Task: estimate the PBE0-D3(BJ) result for the gas-phase reaction NiMe2(cod) → NiMe(cod) + Me (cod: 1,5-cyclooctadiene).
Answer: Ni-C internuclear distance to the outgoing ligand in the undissociated reactant 1.921 angstrom, total Wiberg-Mayer bond order to the leaving ligand 0.67, inverse compliance constant of the breaking bond 202 N/m, QTAIM charge of the leaving ligand in the reactant -0.30 e and unrelaxed electronic dissociation energy 243 kJ mol⁻¹

Task: estimate the PBE0-D3(BJ) result for the gas-phase reaction Ni(C2H4)(CO)3 → Ni(CO)3 + C2H4.
Answer: Ni-C internuclear distance to the outgoing ligand in the undissociated reactant 2.130 angstrom, total Wiberg-Mayer bond order to the leaving ligand 0.51, QTAIM charge of the leaving ligand in the reactant -0.02 e and unrelaxed electronic dissociation energy 133 kJ mol⁻¹